Compound & System & Theory & Remark & ΔHr at 298 K [eV] \\
\hline
reaction Ru(cod)(CO)3(g) + 9/16 chd(g) → Ru(s) + 0.9062 cod(g) + 15/16 C6H6(g) + 3/2 CO2(g) & chd: 1,3-cyclohexadiene, cod: 1,5-cyclooctadiene & ωB97M-V with measured sublimation enthalpies & this method missed its lab check & -1.63 \\
the reaction 5 Mo(CO)6(g) + 3 SiH4(g) → Mo5Si3(s) + 30 CO(g) + 6 H2(g) & - & CCSD(T) with measured sublimation enthalpies and rev-vdW-DF2's formation energy of the solid & - & 8.94 \\
the reaction Ti(N(CH3)2)2Cl2(g) + 3 SiH3Cl(g) → TiSi2(s) + 2 CH3NCH2(g) + SiCl2(g) + 4 H2(g) + 3 HCl(g) & - & CCSD(T) with measured sublimation enthalpies and rev-vdW-DF2's formation energy of the solid & - & 5.59 \\
reaction 5/2 AlH3(N(CH3)3)(g) + 1/4 [CuCl]4(g) → CuAl2(s) + 1/2 AlHCl2(g) + 5/2 N(CH3)3(g) + 7/2 H2(g) & - & ωB97M(2) with measured sublimation enthalpies and rev-vdW-DF2's formation energy of the solid & the same calculation in ωB97M-V missed its lab check & -0.73 \\
the reaction 1/2 [ScI3]2(g) + 4 SiCl4(g) + 7/2 H2(g) → ScSi(s) + 3 SiCl3I(g) + 7 HCl(g) & - & ωB97M(2) with measured sublimation enthalpies and rev-vdW-DF2's formation energy of the solid & the same calculation in ωB97M-V missed its lab check & 6.68 \\
reaction Ni(CH2CHCH2)2(g) + 4 chd(g) → Ni(s) + 4 C6H6(g) + 3 C2H4(g) + 3 H2(g) & chd: 1,3-cyclohexadiene & CCSD(T) with measured sublimation enthalpies & - & -1.07 \\
reaction Co(CH2CHCH2)(CO)3(g) + 2 SiH2Cl2(g) → CoSi2(s) + 3/2 C2H2(g) + 3 CO(g) + H2(g) + 4 HCl(g) & - & ωB97M(2) with measured sublimation enthalpies and rev-vdW-DF2's formation energy of the solid & the same calculation in ωB97M-V missed its lab check & 8.14 \\
reaction 3 Zn(C2H5)2(g) + MoOCl3(g) → Mo(s) + 3 Zn(C2H5)Cl(g) + 5/2 C2H4(g) + CO(g) + 5/2 H2(g) & - & ωB97M-V with measured sublimation enthalpies & this method missed its lab check & -0.57 \\
reaction Pt(acac)2(g) + 2 AlH3(N(CH3)3)(g) → Pt(s) + 2 AlH2(acac)(g) + 2 N(CH3)3(g) + H2(g) & acac: acetylacetonate & CCSD(T) with measured sublimation enthalpies & - & -4.00 \\
the reaction RhF6(g) + 3 H2(g) → Rh(s) + 6 HF(g) & - & CCSD(T) with measured sublimation enthalpies & - & -10.73 \\
reaction WO2Cl2(g) + 1/4 (CH3)3CNH2(g) → W(s) + CO2(g) + 2 HCl(g) + 1/4 NH3(g) & - & ωB97M(2) with measured sublimation enthalpies & the same calculation in ωB97M-V missed its lab check & 1.92 \\
reaction Ni(iPr-dad)2(g) + SiH3Cl(g) → NiSi(s) + 2 iPr-dad(g) + H2(g) + HCl(g) & iPr-dad: 1,4-diisopropyl-1,4-diazabutadiene & ωB97M(2) with measured sublimation enthalpies and rev-vdW-DF2's formation energy of the solid & the same calculation in ωB97M-V missed its lab check & 0.09 \\